We ran HSE06 on r²SCAN geometries on an O atom (bonded to 2 In and 1 Ga; to 3 In and 1 Ga without the defect; 3.65 Å from the defect) at interstitial H (charge -1; as H on metal; nearest metals Ga at 1.8 Å, In at 1.9 Å, Ga at 2.7 Å, Zn at 3.0 Å and In at 3.1 Å) in InGaZnO4 in the amorphous state (remark: such values missed their lab check; a learned potential made the glass; usually not the lowest form at this charge) and found that its ¹⁷O quadrupole coupling constant (C_Q) is 5.07 MHz.